First-principles data

At the transition-state theory on rev-vdW-DF2//r2SCAN+rVV10 level, MoO2Cl2 adsorbed on a full inhibitor layer of (dimethylamino)trimethylsilane (bound by SiMe3(NMe2) → SiC3H9* + C2H6N*; 1.1 per nm²), less one molecule per cell, on (0001) face of ruthenium with atomic oxygen adsorbed in one of every four hcp hollows (2×2 periodicity) (in-plane cell area 1.76 nm², pressure of the gas 10 Pa) (remark: not checked against measurements; with estimated vibrations) shows a log10 θ$_{mol}$,eq (fractional, non-reactive) at 400 °C of 0.0.